wurtzite GaN [P63mc], Ca on Ga's site next to Sn on Ga's site, charge +1, spin 1/2, about C1 symmetry, nucleus: Ga with 4 N at 1.93 to 1.95 Å, 4.65 Å from the atom with the most spin
functional: HSE06
remark: the isotropic part lacks core polarization
isotropic hyperfine parameter a(⁶⁹Ga): -8.76 MHz
b(⁶⁹Ga) (axial hf term, A∥ = a + 2b): 3.19 MHz